DFT-HSE06 gives W2AlC (space group P6_3/mmc, #194) an average volume per atom of 13 Å3/atom.